Calculations on a Cd_Bi center in mullite-type Fe₄Bi₂O₉ (1-in-4 replacement) with SOGGA (remark: not the ground state; doubtful: the moment doesn't fit the electron count, so bands are partly filled on this k-mesh) yield a net spin moment of the cell of 26.79 μB and a largest spin moment on one atom of 3.660 μB.
With SCAN, we obtain for a neutral Bᵢ center in trigonal GaB₂P₂Sb (#156) (cell size N_atoms = 24) (remark: doubtful: the moment doesn't fit the electron count, so bands are partly filled on this k-mesh) a net spin moment of the cell of 0.667 μB and a largest spin moment on one atom of 0.072 μB.
Calculations on a Ni_B center in w-BN (1-in-36 replacement) with BEEF-vdW yield a net spin moment of the cell of 3.001 μB and a largest spin moment on one atom of 1.631 μB.
Calculations on boron-site zinc in RaB2PbO6 (R-3) (1 out of 8) with r²SCAN+rVV10 yield a net spin moment of the cell of 1 μB and a largest spin moment on one atom of 0.204 μB.
Calculations on a Sn_Cr center in monoclinic Cr₂Si₂O₇ (#12) (1-in-6 replacement) with GAM (remark: not the ground state) yield a net spin moment of the cell of 14 μB and a largest spin moment on one atom of 2.991 μB.
Calculations on a Ga_Mo center (site 2 of 2) in monoclinic Mo₂Zn₃O₉ (#11) (1-in-4 replacement) with SCAN yield a net spin moment of the cell of 3 μB and a largest spin moment on one atom of 0.714 μB.
Calculations on an In_Mg center (site 2 of 2) in orthorhombic Sn₅ZnMg₂O₈ (#25) (1-in-4 replacement) with B3PW91 (remark: doubtful) yield a net spin moment of the cell of 0.250 μB and a largest spin moment on one atom of 0.021 μB.
With MS-PBEl, we obtain for a neutral V_P center in cubic Ag₃PSe₄ (#218) (cell size N_atoms = 32) (remark: doubtful: the moment doesn't fit the electron count, so bands are partly filled on this k-mesh) a net spin moment of the cell of 2.409 μB and a largest spin moment on one atom of 0.279 μB.
Calculations on a neutral Cuᵢ center in rhombohedral AlCrF₆ (#148) (cell size N_atoms = 32) with optB88-vdW yield a net spin moment of the cell of 13 μB and a largest spin moment on one atom of 2.985 μB.
Calculations on a neutral V_F center (6-fold site) in tetragonal MoCs₂F₅ (#123) (cell size N_atoms = 32) with TM (remark: doubtful) yield a net spin moment of the cell of 7 μB and a largest spin moment on one atom of 2.500 μB.
Calculations on a W_Ni center in 2H-NiBaO₃ (1-in-6 replacement) with PBEsol+SOC yield a net spin moment of the cell of 1.999 μB, a largest spin moment on one atom of 0.627 μB and a largest orbital moment on one atom, in size of 0.043 μB.
With LDA, we obtain for a Cd_Ga center in rhombohedral GaLaO₃ (#167) (1-in-6 replacement) a net spin moment of the cell of 0.999 μB and a largest spin moment on one atom of 0.124 μB.
With r²SCAN, we obtain for a Cr_Cu center in chalcopyrite AlCuS₂ (#122) (1-in-10 replacement) a net spin moment of the cell of 5 μB and a largest spin moment on one atom of 3.908 μB.
Calculations on Mn substituting for Ru (site 6 of 6) in Ru3IrCo3 (P3m1) (5.56% Mn) with PBEsol (remark: doubtful) yield a net spin moment of the cell of 25.65 μB.
With r²SCAN, we obtain for a neutral Hᵢ center in rhombohedral Zr₆CI₁₂ (#148) (cell size N_atoms = 38) a net spin moment of the cell of 1 μB and a largest spin moment on one atom of 0.098 μB.
Calculations on a Cl_O center in rhombohedral MoK₃O₃F₃ (#146) (1-in-12 replacement) with r²SCAN+rVV10 yield a net spin moment of the cell of 1 μB.
With PBEsol, we obtain for a Ta_V center in monoclinic H₂VO₃ (#15) (with 12.5% tantalum) a net spin moment of the cell of 8 μB and a largest spin moment on one atom of 1.399 μB.
Calculations on an As_S center in tetragonal Tl₂HSI (#99) (1-in-6 replacement) with TASK yield a net spin moment of the cell of 1.009 μB and a largest spin moment on one atom of 0.335 μB.
Calculations on an Ag_Pb center (3-fold site) in red lead (Pb₃O₄) (1-in-12 replacement) with PBEsol yield a net spin moment of the cell of 1 μB and a largest spin moment on one atom of 0.380 μB.
With LDA, we obtain for Zn substituting for In (site 4 of 6) in In3GaSe2S2 (P3m1) (1 in 18) (remark: doubtful) a net spin moment of the cell of 0.000 μB and a largest spin moment on one atom of 0.000 μB.
Calculations on Pb substituting for In in ZnInAlTe4 (I-4) (1 in 8) with PBEsol (remark: doubtful: the moment doesn't fit the electron count, so bands are partly filled on this k-mesh) yield a net spin moment of the cell of 0.749 μB and a largest spin moment on one atom of 0.075 μB.
Calculations on a Ba_Cs center in tetragonal CuAgCs₂Br₆ (#139) (with 25% barium) with PBEsol+SOC (remark: doubtful) yield a net spin moment of the cell of 0.004 μB and a largest spin moment on one atom of 0.002 μB.
Calculations on a Se_Cu center in stannite CdCu₂SiTe₄ (#121) (1-in-8 replacement) with revPBE0 yield a net spin moment of the cell of 1 μB and a largest spin moment on one atom of 0.216 μB.
Calculations on Co substituting for Ru in RuRhNi2Al4 (P4/mmm) (1 in 4) with PBEsol+SOC (remark: doubtful) yield a net spin moment of the cell of 1.039 μB.